Simulation summary

compound, space group, case, theory, remark, result
Al2O6Te, Cmmm, -, PBEsol+D3, -, reciprocal of the direction-averaged inverse hole effective mass 2.490 mₑ
CdZnSSe, Cm, +3% biaxial strain in the (010) plane, GGA-PBE, -, reciprocal of the direction-averaged inverse hole effective mass 0.264 mₑ; mean in-plane stress (negative in compression) 2.769 GPa
MgZn4S5, R3m, at 4 GPa, LDA, -, reciprocal of the direction-averaged inverse hole effective mass 0.439 mₑ
lithium titanium tungsten fluoride (Li2TiWF12), R-3m, (0001) in-plane biaxial strain of -1.5%, LDA, -, reciprocal of the direction-averaged inverse hole effective mass 5.334 mₑ
GeN4Si2, Cc, uniaxial [010] strain of +1%, GFN1-xTB (tight binding), doubtful, reciprocal of the direction-averaged inverse hole effective mass 2.789 mₑ
ordered Ge0.5Si0.5O2, C2221, -, GGA-PBE, -, reciprocal of the direction-averaged inverse hole effective mass 2.565 mₑ
lanthanum scandium fluoride (LaScF6), P2/m, -, GGA-PBEsol, doubtful, reciprocal of the direction-averaged inverse hole effective mass 5.345 mₑ
O13Pb4Sb2Zr2, Imm2, uniaxial [100] strain of -2.4%, r²SCAN, doubtful, reciprocal of the direction-averaged inverse hole effective mass 0.962 mₑ
ordered K0.5Rb0.5CdF3, Fm-3m, -, rSCAN, doubtful, reciprocal of the direction-averaged inverse hole effective mass 1.006 mₑ
GeO4Ti, P312, (0001) in-plane biaxial strain of -1%, AM05, doubtful, reciprocal of the direction-averaged inverse hole effective mass 2.453 mₑ
ordered Sn0.5Si0.5O2, P63, -, LDA, -, reciprocal of the direction-averaged inverse hole effective mass 2.985 mₑ
scandium orthoniobate (ScNbO4), I-4m2, -, r²SCAN, -, reciprocal of the direction-averaged inverse hole effective mass 2.445 mₑ